DFT results

| compound | symmetry | case | theory | density of states within about 0.2 eV of the Fermi level [states/eV per atom] |
|---|---|---|---|---|
| monoclinic Cr5Mn intermetallic | C2/m | - | GAM | 1.018 |
| monoclinic Nb4Ta2CN5 | C2/m | (100) face, 5.6 Å slab | LDA | 0.480 |